With WC, we obtain for yttrium monocarbide (YC) (space group Cmcm) a D(E) averaged from about 0.2 eV below to about 0.2 eV above E$_{F}$ of 0.440 states/eV per atom and a mean Fermi velocity ⟨v$_{F}$⟩ of 4.768 10⁵ m/s.

Calculations on Pd9Ni2Au (space group P4/mmm) (at 3 GPa) with r²SCAN yield a D(E) averaged from about 0.4 eV below to about 0.4 eV above E$_{F}$ of 1.172 states/eV per atom, an electron spin polarization in an energy window around E$_{F}$ of -47.94 % and a maximum local spin moment of 1.036 μB.

Calculations on Ta2Se5 (space group Pmmn) (-1% biaxial strain in the (001) plane) with rVV10 yield a CBM effective mass of 0.46 m_e.

With rMS-RPBEl, we obtain for C$_{6}$H$_{8}$Cl$_{2}$N$_{2}$Pd (space group P2/c) (remark: doubtful: it includes the strain energy of another functional's geometry) a ΔH$_{f}$ of -0.15 eV/atom.